DFT results

When C2/m NbSb2(10-1)/Pm-3m ScPt3(111) is calculated with r²SCAN+rVV10, the work of separation is 2.28 J/m^2, the shortest interatomic distance across the interface is 2.56 Å and the work function difference (NbSb2 minus ScPt3) is -0.10 eV. When a film of Sn(100) on ScN(001) (rock salt type) is calculated with r²SCAN+rVV10 (remark: this method failed its lab check), the work of separation is 0.84 J/m^2, the work of adhesion (capped at twice the metal surface energy) is 0.84 J/m^2 and the wetting angle θ is 65 deg. When R-3c IrF3(01-12)/Pca21 ZrO2(100) is calculated with r²SCAN+rVV10, the work of separation is 2.37 J/m^2, the shortest interatomic distance across the interface is 2.03 Å and the interfacial dipole is 1.04 eV. When Pm-3m BaMoO3(100)/C2/c Ba2ZnO3(001) is calculated with r²SCAN+rVV10 (remark: this method failed a lab check: work of separation), the work of separation is 2.36 J/m^2. When Fm-3m Al(110)/Pnma LaScO3(100) is calculated with r²SCAN+rVV10 (remark: this method failed a lab check: work of separation), the work of separation is 1.76 J/m^2. When Fm-3m PbS(100) on P4/nmm BaZrN2(001) is calculated with r²SCAN+rVV10, the work of separation is 1.04 J/m^2, the shortest interatomic distance across the interface is 2.90 Å and the interfacial dipole is 2.61 eV. We ran r²SCAN+rVV10 on P213 CoSi(110)/Pm-3m NdHg(110) and found that its work of separation is 2.52 J/m^2, its shortest interatomic distance across the interface is 2.70 Å and its work function difference (CoSi minus NdHg) is 1.63 eV. We ran r²SCAN+rVV10 on P4/nmm ZrS(001)/P-31m Li2ZrF6(20-21) (remark: this method failed a lab check: work of separation) and found that its work of separation is 0.32 J/m^2. When I4/mcm Pt3Ge(112)/Fm-3m Ac(110) is calculated with r²SCAN+rVV10, the work of separation is 5.16 J/m^2, the shortest interatomic distance across the interface is 2.83 Å and the work function difference (Pt3Ge minus Ac) is 2.20 eV. When Pnma CaZrO3(100) on P-4m2 InGaSb2(100) [zincblende (110)] is calculated with r²SCAN+rVV10, the work of separation is 0.50 J/m^2, the shortest interatomic distance across the interface is 1.93 Å and the interfacial dipole is -0.87 eV. When I4/mcm Ba3SiO5(001)/I4/mmm Ba4Sb2O(001) is calculated with r²SCAN+rVV10, the work of separation is 0.75 J/m^2, the shortest interatomic distance across the interface is 2.38 Å and the interfacial dipole is -2.20 eV. We ran r²SCAN+rVV10 on Pnma PdSi(111)/P-3m1 La2O3(0001) (remark: this method failed a lab check: work of separation) and found that its work of separation is 1.57 J/m^2.